Calculated properties

compound  space group  case  theory  remark  result  experimental value
zirconium telluride (ZrTe2)  P-3m1, #164  -  optB88-vdW  -  DOS within ~0.2 eV of E_F 0.330 states/eV per atom; mean Fermi speed 5.259 10⁵ m/s  -
KLiBi2O6  R32  -  DFT-r2SCAN  -  m_e* 0.97 mₑ  -
titanium tantalum silicide (TiTaSi4)  Amm2, #38  -  r2SCAN+D3(BJ)  -  DOS within ~0.4 eV of E_F 0.369 states/eV per atom  -
TiGeSi  -  (001) film, ≈9-Å-thick layer with the outermost Ge substituted by C, indices in the ordered crystal's lattice basis  vdW-DF-cx  -  DOS within ~0.2 eV of E_F 0.437 states/eV per atom  -
CrSn2 intermetallic  P6422, #181  -  SevenNet-0 (machine-learned potential)  -  E_form 0.34 eV per atom  -
vanadium germanide (VGe2)  P6222, #180  -  DFT-PBEsol  -  E_form -0.28 eV per atom  -
CuPt-ordered Ga2AsSb  -  point defect S_As, 1/7 substitution  DFT-PBEsol  -  substitution energy 0.21 eV  -
gallium telluride (GaTe)  R3m, #160  sheet, 2L  PBE+D3(BJ)  doubtful  VBM depth below vacuum 4.87 eV  GaTe (C2/m): ionisation energy 4.95 eV
indium gallium telluride (InGaTe2)  P-6m2, #187  -  PBE+D3(BJ)  -  a-axis lattice constant 4.193 Å; unit-cell parameter c 16.84 Å  -
barium tin fluoride (BaSnF6)  R-3, #148  -  DFT-PBEsol  -  a-axis lattice constant 6.192 Å; unit-cell parameter c 15.86 Å  -
GeSiO3  R-3, #148  sheet, 1L nanosheet  rev-vdW-DF2  -  VBM depth below vacuum 6.08 eV  -
NbMo2  Fmmm  (100) surface, 6.4 Å film  DFT-PBE  doubtful: the cells may differ in a second way, such as a distortion that only some of them made, so their differences needn't come from the stated change  minimum distance between any two atoms 2.573 Å  -